When the reaction Ti-O + HCl → Ti-Cl + H-O of one molecule with one Ti-O bond in TiO$_{2}$ with an amorphous structure (at one 2.03 Å bond picked as typical, with the attacked Ti bonded to 6 O, and the leaving O to 3 Ti at angles of 107° and 118° to the bond, in the product) is calculated with r2SCAN+rVV10 (remark: a learned potential made the glass; other bonds change too; the molecule splits at another bond first), the Bader charge of the attacked Ti is 2.32 e, the Bader charge of the leaving O is -1.28 e, the Bader charge of the molecule's Cl is -0.61 e and the Bader charge of the transferred H is 0.68 e.
When the reaction Ti-O + NH3 → Ti-NH2 + H-O of one molecule with one Ti-O bond in SrTiO$_{3}$ with an amorphous structure (at one 1.98 Å bond picked for a low transition state and for a low product, with the attacked Ti bonded to 5 O, and the leaving O to 3 Ti and 1 Sr at angles of 96°, 107° and 156° to the bond, in the product) is calculated with r2SCAN+rVV10 (remark: a learned potential made the glass; other bonds change too; the attacked bond doesn't fully break), the Bader charge of the attacked Ti is 2.25 e, the Bader charge of the leaving O is -1.38 e, the Bader charge of the molecule's N is -1.41 e and the Bader charge of the transferred H is 0.61 e.